Computed values

Formula  Space group  Case  Method  Quadrupole coupling eQVzz/h of ⁶⁷Zn [MHz]  Net spin on the atom (in its Voronoi cell) [electrons]
wurtzite zinc oxide  P63mc  Bi_Zn center, charge +2, spin 1/2, about C3v symmetry, nucleus: Zn with 4 O at 1.93 to 2.08 Å, 2.08 Å from the atom with the most spin, mean of 3 alike  r²SCAN on HSE06 geometries  23.5  0.003